Calculated properties

Q: What does r2SCAN+U give for orthorhombic O4SnW?
A: The E_form is -1.97 eV atom⁻¹.
In experiments on O4SnW (phase not stated), the formation enthalpy is -1163 kJ/mol, or -2.009 eV/atom (298 K).

Q: What does r2SCAN give for Ce7In3O2 in I4/mmm?
A: The cell volume per atom is 26.8 Å³/atom.